Calculated properties

With optB88-vdW//rev-vdW-DF2, we obtain for Rh(cyclo[CCHCHCHCH])(CO)2 adsorbed on Rh(111) precovered with 5.7 CO per nm² (1.57 nm² cell) (remark: the same calculation in rev-vdW-DF2 missed its lab check on clean surfaces) a ΔE_form (ref. Rh(s), CH4(g), H2O(g), H2(g)) of 6.68 eV.